1. zinc-blende GaAs (space group F-43m), interstitial C: HSE06 hybrid DFT minimum C–Ga interatomic distance in charge state +1 1.90 Å, minimum C–As interatomic distance in charge state 0 1.83 Å, minimum C–As interatomic distance in charge state -1 1.87 Å
2. alpha-Ga2O3 (space group R-3c), C on O's site: r2SCAN meta-GGA minimum C–Ga interatomic distance in charge state -2 1.88 Å, off-center distance of the C dopant, charge state -2 0.05 Å